DFT results

According to r²SCAN, tetragonal Ni$_{4}$Si (I4/m, #87) has a formation energy of -0.3 eV per atom.
According to r²SCAN, hexagonal Mn$_{3}$Fe$_{2}$Ge$_{3}$ (P6$_{3}$/mcm, #193) has a formation energy of -0.1 eV per atom.
According to GGA-PBEsol, orthorhombic BaLa$_{3}$Te$_{4}$ (Cmmm, #65) has a formation energy of -1.6 eV per atom.
According to r²SCAN, orthorhombic K$_{2}$Pd$_{3}$Se$_{4}$ (Fddd, #70) has a formation energy of -0.8 eV per atom.
At the r²SCAN level, RbLiSe (P4/nmm) shows a formation energy of -1.4 eV per atom.
At the r²SCAN level, Eu5Al9 (R-3m) shows a formation energy of -0.4 eV per atom.
According to r²SCAN, trigonal calcium magnesium nitride (P$\bar{3}$m1, #164) has a formation energy of -1.0 eV per atom.
At the HSEsol level, Sn2GeSi (I-42d) shows a formation energy of 0.1 eV per atom.
According to r²SCAN, tetragonal ordered Mg$_{0.5}$Zn$_{0.5}$SiP$_{2}$ (I$\bar{4}$, #82) has a formation energy of -0.4 eV per atom.
According to r2SCAN+U, CoIn7V8O28 (P1) has a formation energy of -2.2 eV per atom.
At the r2SCAN+rVV10 level, hexagonal GST-147 (treated as non-magnetic) shows a formation energy of -0.1 eV per atom. Measurements on GeSb4Te7 (layered tetradymite-like, P-3m1) find a formation enthalpy of -135.32 kJ/mol (298 K, silver-saturated, extrapolated from 455-505 K, EMF of galvanic cells).
According to r²SCAN, L12 Mg$_{3}$In (Pm$\bar{3}$m, #221) has a formation energy of -0.1 eV per atom.
According to r²SCAN, monoclinic Ca$_{2}$Pt$_{2}$Al (C2/c, #15) has a formation energy of -1.1 eV per atom.
According to HSE, monoclinic La$_{2}$C$_{2}$Se (C2/c, #15) has a formation energy of -1.1 eV per atom.
According to r2SCAN+D4, monoclinic CdBi (C2/m, #12) has a formation energy of 0.0 eV per atom.
According to GGA-PBEsol, orthorhombic TiSnSb (Fddd, #70) has a formation energy of -0.4 eV per atom.
According to r2SCAN+rVV10, orthorhombic IST (Immm, #71) has a formation energy of -0.3 eV per atom.
At the r²SCAN level, monoclinic lead sesquioxide (P2$_{1}$/c, #14) shows a formation energy of -1.1 eV per atom. In the lab, it shows a formation enthalpy of -491.7 kJ/mol (298 K).
According to HSE, CuNi7S16 (P-1) has a formation energy of -0.5 eV per atom.
According to GGA-PBEsol, hexagonal pentatitanium trisilicide (P6$_{3}$/mcm, #193) has a formation energy of -0.8 eV per atom. Measurements on Ti5Si3 (P63/mcm) find a formation enthalpy of -580 kJ/mol (298 K).
At the r²SCAN level, tetragonal ordered RhIn$_{0.5}$Ga$_{0.5}$ (P4/mmm, #123) shows a formation energy of -0.6 eV per atom.
At the r²SCAN level, Sr7AgPd24O32 (Im-3) shows a formation energy of -1.2 eV per atom.
At the r²SCAN level, Ti4GaN2 (P63/mmc) shows a formation energy of -1.3 eV per atom.
According to LDA, tetragonal YTaGe (P4/nmm, #129) has a formation energy of -0.7 eV per atom.